Crystal  Symmetry  System  Functional  Result  lab value
Ni4Nd3As4  Immm  -  DFT-r2SCAN  K_0 114 GPa  -
Tl2VO4(AsO4)  I-4  -  r²SCAN+rVV10  volume 11.6 Å³/atom  -
AlHg2Br5  P2_1  -  r²SCAN+rVV10  elastic shear modulus 5 GPa; E-modulus 13 GPa  -
SnMgI4  P2/m  -  DFT-r2SCAN  net spin moment 0.00 μB per atom  -
Al2PdIr3NiZr2KSbAs  R3m  He interstitial defect  DFT-r2SCAN  change in total magnetization of the cell upon insertion of one He atom 0.00 μ_B  -
WTaN2  C2/m  -  DFT-r2SCAN  elastic shear modulus 193 GPa; E-modulus 485 GPa  -
InBi2Y5S12  C2/c  -  an optimally tuned hybrid (PBE-based)  tuned amount of Fock exchange in the short range 24.2 %; mean-square spread of the Wannier orbital chosen for optimal tuning 6.02 Å²  -
CsBa3ON6F3  C2/m  -  G0W0 from r²SCAN  calculated E_g^G₀W₀ 5.19 eV  -
Cs2K3Li3BaMgNi2As4S4  P-1  -  DFT-r2SCAN  volume 25.3 Å³/atom  -
LiSiSe2  P-1  -  r²SCANh  calculated min. direct gap 2.90 eV; calculated E_g^SOC 2.79 eV; density 3.45 g/cm3; E_hull (compound itself excluded from the hull) 11 meV/atom  -
Nb2InO5  Pnma  -  DFT-r2SCAN  K_0 43 GPa  -
LiPt3  I4/mmm  -  DFT-r2SCAN  calculated VBM–CBM gap 0.00 eV  -
PbIn3AuNa  Cmcm  -  DFT-r2SCAN  ΔE_f -0.25 eV per atom  -
TaAlCa2O6(11-20)  R-3  -  DFT-r2SCAN  surface energy 1.53 J/m^2  -
SiC(041)  Pbam  -  DFT-r2SCAN  surface energy 2.66 J/m^2  SiC (hexagonal, P63mc): mean surface energy = 3 J/m²
Na2Ti9N12  C2/m  -  DFT-r2SCAN  K_0 153 GPa  -